Simulation summary

| Formula | Space group | System | Functional | Remark | Result | expt. |
|---|---|---|---|---|---|---|
| ordered ZnSe₀.₆Te₀.₄ | Imm2, no. 44 | - | Stillinger-Weber (force field) | - | mean atomic volume 25.1 Å^3/atom | - |
| W₂Nb₂GeSi₇ | P4mm, no. 99 | - | r2SCAN+D3(BJ)-ATM | - | mean atomic volume 14.1 Å^3/atom | - |
| In₃AlP₂Sb₂ | Cmm2, no. 35 | - | r2SCAN meta-GGA | - | density 4.897 g/cm^3; average nearest-neighbor distance ⟨dNN⟩ 2.555 Å; lattice parameter a 8.610 Å; lattice parameter b 8.687 Å; c-axis lattice parameter 6.138 Å; mean Sb-site bond distance (CN = 4) 2.747 Å | - |
| Cu3InSnSe2 | R-3m | - | PET-OMat-S (machine-learned potential) | - | lowest zone-centre optic mode frequency (negative when imaginary) 18.88 cm⁻¹ | - |
| Cs₂TiBr₅I | I4mm, no. 107 | -1% equibiaxial strain in (110) | r2SCANh+SOC | - | mean atomic volume 36.4 Å^3/atom | - |
| NbRhNi | I4mm | - | GGA-PBEsol | - | stiffness matrix element C44 83.35 GPa; direction-averaged Drude plasma frequency 4.128 eV; ab-plane unscreened plasma frequency 4.213 eV; intraband plasma frequency ωp (E ∥ c) 3.953 eV; direction-averaged resistivity scaling figure of merit (ρ0λ) 13.55 10⁻¹⁶ Ω m²; in-plane ρ0 × λ (⊥ c) 12.59 10⁻¹⁶ Ω m² | - |
| CaLaCu | Cmcm | - | GGA-PBEsol | - | formation energy from the elements -0.07 eV/atom | - |
| Co₂Mn₃O₈ | P6₃mc, no. 186 | - | BEEF-vdW | not the ground state | magnetic moment 0.85 μB/atom | - |
| In₃Ga₄P₆As | R3m, no. 160 | -3% equibiaxial strain in (0001) | HSE06 hybrid DFT | - | lattice parameter a 3.896 Å; c-axis lattice parameter 70.20 Å; density 4.772 g/cm^3; average nearest-neighbor distance ⟨dNN⟩ 2.396 Å; minimum first-shell distance around As 2.416 Å; longest As–neighbour distance in the first coordination sphere 2.622 Å | - |
| ordered Rh₃As₀.₅P₁.₅ | Fmm2, no. 42 | - | r2SCAN meta-GGA | - | N(E) within ~0.4 eV of EF 0.513 states/eV per atom; highest Γ-point phonon frequency of the simulation cell 412.0 cm⁻¹ | - |
| Al₂BAs₃ | I4̄m2, no. 119 | - | PET-OMAD-S (machine-learned potential) | - | mean atomic volume 19.6 Å^3/atom | - |
| Cu2Al2SeS3 | C2 | - | HISS | - | calculated electronic band gap 3.48 eV | - |
| Ga₇NP₆ | R3m, no. 160 | - | PET-OMat-S (machine-learned potential) | - | bulk elastic modulus 80 GPa | - |
| Pd₂PtSe₆ | R3̄, no. 148 | - | r2SCAN+rVV10 | - | N(E) within ~0.4 eV of EF 0.347 states/eV per atom; highest Γ-point phonon frequency of the simulation cell 232.3 cm⁻¹; excess enthalpy over a mechanical mixture of P3̄m1 PdSe₂ and P3̄m1 PtSe₂ 4.356 meV per atom | - |
| Ti4MoWAl6 | C2/m | - | r2SCAN-L | - | N(E) within ~0.4 eV of EF 0.627 states/eV per atom | - |
| RbBe₂F₅ | C2, no. 5 | sheared by +4.5% between the [001] and [010] axes | r2SCAN meta-GGA | - | lowest zone-centre optic mode frequency (negative when imaginary) 52.75 cm⁻¹; ⟨ε∞⟩ 1.841; orientationally averaged refractive index in the long-wavelength limit 1.357 | unstrained RbBe2F5 (phase not stated): refractive index = 1.332 (mean index) |
| YFeSi₂ | C2/m, no. 12 | - | r2SCAN meta-GGA | - | mean atomic volume 16.2 Å^3/atom | - |
| InGaAl₂Sb₂As₂ | Cm, no. 8 | +3.6% axial strain in the [010] direction | r2SCAN meta-GGA | - | mean atomic volume 27.7 Å^3/atom | - |
| TlGa₃Te₄S₄ | P1, no. 1 | - | GGA-PBEsol | - | mean atomic volume 25.0 Å^3/atom | - |
| BaCdOSe | P6₃mc, no. 186 | - | PBEsol+D3 | doubtful: it includes the strain energy of another functional's geometry | formation energy from the elements -1.66 eV/atom | - |
| HfSiCSn | P3m1 | on the lattice of GeSiCSn | r2SCAN meta-GGA | without LO-TO splitting | highest-frequency Γ mode without LO–TO splitting 637 cm⁻¹ | - |
| GaIn4As3P2 | R3m | at 2 GPa | GGA-PBEsol | - | mean atomic volume 25.2 Å^3/atom | - |
| ZrAuAl | F4̄3m, no. 216 | - | HSE06 hybrid DFT | - | calculated electronic band gap 0.88 eV | - |
| PbSn5Te6 | C2/m | - | MACE-MPA-0 (machine-learned potential) | - | mean atomic volume 33.2 Å^3/atom | - |
| NaLiH4O2BrI | Pm | at 8 GPa | DFT-LDA | - | lowest zone-centre optic mode frequency (negative when imaginary) 87.71 cm⁻¹; ⟨ε∞⟩ 3.493; orientationally averaged refractive index in the long-wavelength limit 1.869 | - |
| Ta₂Nb₂CN | P3m1, no. 156 | - | r2SCAN meta-GGA | - | mean atomic volume 13.7 Å^3/atom | - |
| NiZnTe | F-43m | - | GGA-PBEsol | - | N(E) within ~0.2 eV of EF 0.286 states/eV per atom; average Fermi velocity 5.532 10⁵ m/s; G_Hill 34.31 GPa; Young's modulus E in the Hill approximation 92.78 GPa; stiffness matrix element C11 144.2 GPa; stiffness matrix element C12 84.83 GPa | - |
| AgCu2SbTe4 | I-42m | -1.5% biaxial strain in the (110) plane | GGA-PBEsol | - | lowest zone-centre optic mode frequency (negative when imaginary) 34.98 cm⁻¹ | - |
| Fe₄Ni₅ | I4/mmm, no. 139 | - | HSE06 hybrid DFT | doubtful: it relaxed to a cell whose proportions differ from the given one's by over 8% | magnetic moment 1.92 μB/atom | - |
| In₂SSe₂ | Cm, no. 8 | - | TM | - | mh* (harmonic average over directions) 0.935 m0 | - |
| Ta₂Nb₂GeSi | P4mm, no. 99 | - | PET-OMat-S (machine-learned potential) | without LO-TO splitting | highest-frequency Γ mode without LO–TO splitting 381 cm⁻¹ | - |
| Ag₂ZnSiSeS₃ | P1, no. 1 | - | HSE06 hybrid DFT | doubtful | mh* (harmonic average over directions) 0.884 m0 | - |